Calculated properties

IrCuK2H6 (11-20) in P-3m1, 8.4 Å film by DFT-LDA => computed electronic band gap 1.1 eV
LaRhIn2 in Cmcm, (001) surface, 15.8 Å film by HSE06 hybrid DFT => computed electronic band gap 0.0 eV
Zn6Ba5 in P-6m2 by HSEsol+SOC => computed electronic band gap 0.0 eV
ordered AlP0.2Sb0.8 (11-20) in R3m, 8.5 Å film by r2SCAN meta-GGA => computed electronic band gap 1.1 eV
La2Sr (110) in I4/mmm, 5.3 Å film by HSE06 hybrid DFT => computed electronic band gap 0.0 eV
Mo6NbTaTi in Fmm2 by r2SCAN+SOC => computed electronic band gap 0.0 eV
Ti4CO (110) in I41md, 7.4 Å film by r2SCAN meta-GGA => computed electronic band gap 0.0 eV
Y4N3 in I4/mmm by optB88-vdW => computed electronic band gap 0.0 eV